At the r²SCAN + a Boltzmann size-effect model level, Lu2Ni2Al (Immm) ((100) top surface, current along [010], single crystal with fully diffuse surfaces) (remark: not checked against measurements; its bulk resistivity comes from a calculation that missed its lab check) shows a resistivity of a 5 nm wide square wire at 295 K of 116 μΩ cm, a resistivity of a 10 nm wide square wire at 295 K of 79.6 μΩ cm and a resistivity of a 20 nm wide square wire at 295 K of 61.1 μΩ cm.
According to r²SCAN + a Boltzmann size-effect model, ScPtGa (Pnma) ((011) top surface, current along [100], single crystal with fully diffuse surfaces) (remark: not checked against measurements; its bulk resistivity comes from a calculation that missed its lab check) has a resistivity of a 5 nm wide square wire at 295 K of 34.5 μΩ cm, a resistivity of a 10 nm wide square wire at 295 K of 28.2 μΩ cm and a resistivity of a 20 nm wide square wire at 295 K of 25.0 μΩ cm.